DFT results

interstitial oxygen near the interface between amorphous SiO2 and the underlying amorphous InGaZnO4, on the a-SiO2 side, 1.8 Å from interface 1, bonds to Si: 2 at charge +2, 2 at charge -2 by TASK (remark: one site in one model; the same calculation in HSE06 missed its lab check) -> transition level above valence band of amorphous InGaZnO4 (0/-2) 1.20 eV